DFT results

Compound & Space group & Method & Remark & Enthalpy of formation [eV/atom] \\
\hline
CrAg$_{3}$Te$_{4}$ & P$\bar{4}$3m, cubic & MACE-MPA-0 (machine-learned potential) & - & -0.06 \\
TiZr$_{5}$N$_{5}$ & C2/m, monoclinic & MS-B86bl & doubtful: it includes the strain energy of another functional's geometry & -1.51 \\